| formula | symmetry | system | method | remark | result | observed |
|---|---|---|---|---|---|---|
| InGaAl2N4 (indium gallium aluminum nitride) | P-42m | neutral In vacancy (V_In), calculated in a cell of 32 atoms | r2SCAN | - | total magnetization of the cell 3 μB; max. atomic spin moment m_s 0.511 μB | - |
| antifluorite dipotassium oxide (110) | - | 9.0 Å slab | PBE+D3(BJ) | - | CBM depth below vacuum 1.36 eV | - |
| MgCd3O4 (magnesium cadmium oxide) | Amm2 | (010) surface plane, 8.6 Å slab | r2SCAN | - | CBM depth below vacuum 4.37 eV | - |
| Zr3Si3N8 | Pm | - | MACE-MPA-0 (machine-learned potential) | - | heat of formation -1.09 eV per atom | - |
| In3GaP4 (indium gallium phosphide) | Amm2 | - | r2SCAN | - | average volume per atom 24.3 Å^3/atom | - |
| Mg2SnSiN4 | I-4 | neutral Si antisite on the Sn site (Si_Sn), 32 atoms per supercell, pure elements as reference | r2SCAN | doubtful: it includes the strain energy of another functional's geometry | energy of formation -2.59 eV | - |
| Ca2SbCl | P3m1 | - | PBEsol | - | m_e* 0.34 m₀ | - |
| zinc-blende CdSe | F-43m | - | HSE06 | - | theoretical band gap E_g 1.47 eV | band gap 1.7 eV (sphalerite, 300 K, direct) |
| Pd-Cd compound PdCd3 | Pm-3m | neutral native Pd interstitial (Pd_i), 32-atom cell, Pd-rich growth conditions | PET-OMat-S (machine-learned potential) | - | energy of formation 1.20 eV | - |
| TiSiC2 | P3m1 | P substituting for C (P_C) (site 6 of 6), 1-in-24 replacement | PBEsol | doubtful: the moment doesn't fit the electron count, so bands are partly filled on this k-mesh | total magnetization of the cell 0.875 μB; max. atomic spin moment m_s 0.080 μB | - |
| WTiS2Se2 | Cm | nanosheet, 1 ML | LDA | - | mean density of states in a window of roughly ±0.2 eV centred on E_F 0.460 states/eV per atom | - |
| B3N2As | C2/m | - | optB88-vdW | - | mean density of states in a window of roughly ±0.4 eV centred on E_F 0.114 states/eV per atom | - |